Calculated properties

Within DFT-r2SCAN, a gallium-on-cadmium substitution in chalcopyrite CdGeAs2 [I-42d] (x_Ga = 25%) is found to have a unit-cell parameter a of 5.943 Å, a cell parameter along the c axis of 11.38 Å, an average nearest-neighbor distance at the 4-coordinate dopant site of 2.496 Å and an atomic volume change ΔΩ/Ω0 of -0.726 %.
A two-dimensional (2D) nanosheet of ordered Hf0.75Zr0.25Se0.25S1.75 was studied in rev-vdW-DF2 (remark: doubtful), where its effective mass of electrons equals 0.43 m_e.
B4 MgSe was studied in DFT (LDA), where its C44 equals 13.93 GPa, its Voigt-Reuss-Hill Poisson ratio ν_VRH equals 0.367, its longitudinal wave velocity of the polycrystalline aggregate equals 4.571 km s⁻¹, its transverse elastic wave velocity in the polycrystal equals 2.095 km s⁻¹ and its Debye temperature from elastic constants equals 237.5 K.
Within LAK, neutral gallium on the aluminum site in rhombohedral ordered Ga0.5Al0.5N [R3m] (supercell of 28 atoms) is found to have a calculated maximum bandgap in the neighbourhood of the Fermi energy of 3.552 eV and a calculated HOMO-LUMO energy gap ΔEHL of 3.552 eV.
cubic NbV [Pm-3m] was studied in DFT-PBE, where its calculated bandgap energy equals 0.00 eV.
Within HSE06@PBE, the (11-20) surface plane of CuPt-ordered Al0.5Ga0.5As (8.0 Å thin film) is found to have a calculated minimum direct band gap of 2.133 eV.
The (0 1 0) surface plane of orthorhombic SnHfS3 [Pnma] (5.5 Å thin film) was studied in DFT (LDA) (remark: doubtful: it includes the strain energy of another functional's geometry), where its E_surf equals 0.86 J/m².
P substituting for Se (site 1 of 4) in SnPtS2Se2 [P3m1] (1 in 12) was studied in DFT-PBE (remark: doubtful: the moment doesn't fit the electron count, so bands are partly filled on this k-mesh), where its total spin magnetic moment of the cell equals 0.862 Bohr magnetons and its highest spin magnetic moment among all atomic sites equals 0.347 Bohr magnetons.
Within rVV10, Si substituting for In in InGa3Se4 [P3m1] (1 in 4) is found to have a calculated HOMO-LUMO energy gap ΔEHL of 0.000 eV.
The (1 0 0) surface plane of monoclinic ordered CoGe0.5Si0.5 [P21] (8.9 Å thin film) was studied in DFT-PBEsol, where its E_surf equals 1.76 J/m².
The (0001) surface plane of t-Te (6.0 Å thin film) was studied in HSEsol, where its electron affinity equals 5.24 eV. Experimentally, Te (hexagonal, P3121) has an electron affinity of 4.44 eV.
Within DFT-PBEsol, the (1 0 0) surface plane of monoclinic ordered Ge0.5Si0.5O2 [C2/m] (8.7 Å thin film) is found to have an electron affinity of 6.13 eV.
Neutral tin on the silicon site (next to 1 Si and 3 Sn) in trigonal SnSi2 [P3m1] (24-atom cell, Si-rich growth conditions) was studied in DFT-r2SCAN (remark: doubtful: it includes the strain energy of another functional's geometry), where its ΔEf equals -0.12 eV.
Within DFT-r2SCAN, an oxygen-on-nitrogen substitution (next to 3 In and 1 Sc) in trigonal ordered In0.25Ga0.25Sc0.5N [P3m1] (substituted fraction x = 1/16) is found to have a calculated maximum bandgap in the neighbourhood of the Fermi energy of 1.619 eV and a calculated HOMO-LUMO energy gap ΔEHL of 0.000 eV.
A gallium-on-silicon substitution (site 4 of 5) in monoclinic ordered Ge0.5Si2.5N4 [Pm] (x_Ga = 20%) was studied in r2SCAN+rVV10, where its total spin magnetic moment of the cell equals 1 Bohr magnetons and its highest spin magnetic moment among all atomic sites equals 0.408 Bohr magnetons.
Within DFT-PBE, monoclinic SnSi2CGe2 [Cm] is found to have a cell volume per atom of 19.4 Å³ per atom.